crystal  case  theory  remark  result
H-terminated Si(111) (one H per surface Si atom)  band of the rock of CH3 bonded to Si (the highest in wavenumber of 3 such; 3 modes per cell) at the reacting site after the step Si-H* + SiMe3(NMe2) → Si-SiMe3* + HNMe2, 1.2 nm² cell  r²SCAN+rVV10  the product may have lower forms  harmonic wavenumber of the band's lowest mode 847 cm-1; harmonic wavenumber of the band's highest mode 851 cm-1
α-cristobalite SiO2(101) with 2.4 OSiMe3 and 2.4 OH per nm²  band of the umbrella of CH3 bonded to Si (12 modes per cell), 1.6 nm² cell  r²SCAN+rVV10  such values missed their lab check in r2SCAN+rVV10; one of several forms of this termination  harmonic wavenumber of the band's lowest mode 1257 cm-1; harmonic wavenumber of the band's highest mode 1280 cm-1; harmonic wavenumber (as seen by a field normal to the surface) 1271 cm-1; harmonic wavenumber (as seen by a field parallel to the surface) 1263 cm-1